DFT results

Within r²SCAN+rVV10, the etch step (*O)3SiCl + H2O(g) → (*O)2SiCl(OH) + *OH (H2O breaking the Si-O back bond) on α-cristobalite SiO2(101) with 4.9 single silanols per nm² (1.63 nm² cell) (remark: charges from the smooth valence density) is found to have a total Bader charge of the atoms that came from the gas (at the transition state) of -0.06 e and a total Bader charge of the atoms that came from the gas (with the products adsorbed) of -0.09 e.